Computed values

crystal; space group; system; functional; remark; result
Mg2Zn2Te3Se; Pm; -; PBEsol; -; "harmonic average of the effective mass of holes over crystal directions 0.371 m_e; mixing enthalpy with respect to Pm MgZnTe2 and Pm MgZnSe2 6.038 meV atom⁻¹"
Cs3Na3As2; R-3m; -; SevenNet-l3i5 (machine-learned potential); -; V/N 41.4 Å³ per atom
Sc6O3N2; C2/m; -; HSE06; -; V/N 12.2 Å³ per atom
BaLaAl2Ge2; P-3m1; -; PET-OMAD-S (machine-learned potential); -; formation enthalpy -0.56 eV atom⁻¹
Y3IrPdAgIn3; P3; -; r²SCAN; -; DOS within ~0.4 eV of E_F 0.501 states/eV per atom
Al6P5Sb; P3m1; S substituting for P (site 5 of 5), 1 in 15; HSE06; -; "calculated largest E_g near the Fermi energy 0.461 eV; calculated E_LUMO − E_HOMO 0.000 eV"
ordered Cd0.25Zn0.75Te; P-4m2; neutral Zn on the Cd site, 32-atom simulation cell; r²SCAN; -; "mean radial shift ⟨Δr⟩ of the defect's first neighbours (negative if inward) -0.142 angstrom; largest atomic shift in the host crystal 0.143 angstrom"
RuPt4NiGe4; Amm2; neutral missing Pt atom (site 2 of 2), 30-atom simulation cell; r²SCAN; -; "mean radial shift ⟨Δr⟩ of the defect's first neighbours (negative if inward) -0.056 angstrom; largest atomic shift in the host crystal 0.210 angstrom"
HfMnRhGe; F-43m; -; r²SCAN; -; calculated E_gap 0.31 eV
A15 Mo3Pt; Pm-3n; -; r²SCAN; -; DOS within ~0.4 eV of E_F 0.926 states/eV per atom
Ni6InSb; P-6m2; neutral H interstitial, 24-atom simulation cell; r²SCAN; -; largest atomic shift in the host crystal 0.038 angstrom
Ta2WAl; P4/mmm; -; r²SCAN; -; "unit cell dimension a 3.334 angstrom; cell parameter along the c axis 6.038 angstrom"
Ag2CdSiSe2Te2; Fmm2; Bi replacing Te, 1 out of 8; r²SCAN; -; "unit cell dimension a 8.352 angstrom; b-axis lattice constant 8.807 angstrom; cell parameter along the c axis 12.44 angstrom; ⟨d⟩ from the doped site to its 4 NNs 2.790 angstrom; relative change in mean atomic volume 0.078 %"
Ga2Al3PAs4; R3m; (11-20) surface, 8.0 Å film; r2SCAN+rVV10; -; E_vac − E_CBM 4.13 eV
CuBC4N4; P-43m; Mn substituting for Cu, 1 in 4; HSE06; doubtful: it includes the strain energy of another functional's geometry; ΔE_sub 0.34 eV
WRu5; P-62m; -; MACE-MPA-0 (machine-learned potential); without LO-TO splitting; highest optical phonon frequency at Γ 194 cm⁻¹